Calculated properties

compound; system; method; remark; C_Q(⁶⁷Zn) [MHz]
amorphous In-Zn oxide (In:Zn = 1:3); "Zn atom (bonded to 4 O; 3.72 Å from the defect) at an O vacancy holding one H (charge +1; as H on metal; the missing O was bonded to 2 In and 2 Zn; nearest metals Zn at 1.8 Å, In at 2.2 Å, In at 2.4 Å, Zn at 2.6 Å and Zn at 3.0 Å)"; HSE06 on r2SCAN geometries; "such values missed their lab check; a learned potential made the glass"; -27.0
InGaZnO4 in a low-density amorphous state at 5.53 g/cm³; "Zn atom (bonded to 3 O; to 4 O without the defect; 3.30 Å from the defect) at interstitial H (charge -1; as H on metal; nearest metals Ga at 1.7 Å, Zn at 1.8 Å, Zn at 2.1 Å, Zn at 3.3 Å and Ga at 3.7 Å)"; LAK on r2SCAN geometries; "such values missed their lab check; a learned potential made the glass; usually not the lowest form at this charge; includes a lasting rearrangement of the glass"; 52.1